Simulation summary

compound, symmetry, system, method, "shortest N–Al bond length, q = 0 [Å]", displacement of N from the lattice site in charge state 0 [Å]
Al8SbAs7, "F-43m, No. 216", "N_As center, ordered alloy, 24g, Al×4 at 2.47 Å on average", r²SCAN, 2.02, 0.01